Calculated properties

crystal, space group, system, functional, remark, result
HfO₂, "Pca2₁, no. 29", "(Hᵢ + Oᵢ) complex, most stable geometry for each charge state", DD-r2SCAN, not checked against measurements, "transition level ε(-1/+1) measured from the VBM 2.33 eV; rate of change with pressure of ET − EV for the (+1/-1) level 4 meV/GPa; pressure coefficient of the (+1/-1) transition level relative to the conduction band, as depth below the CBM 7 meV/GPa"
4H-SiC, P63mc, "Na on Si's site, on the 2a site with 4 C neighbours at a mean 1.88 Å", HSE06, the host's gap may be too narrow, transition level ε(0/+1) measured from the VBM 0.49 eV; transition level ε(0/+1) measured down from the CBM 2.65 eV; transition level ε(-1/0) measured from the VBM 1.45 eV; transition level ε(-1/0) measured down from the CBM 1.69 eV; transition level ε(-2/-1) measured from the VBM 1.80 eV; transition level ε(-2/-1) measured down from the CBM 1.34 eV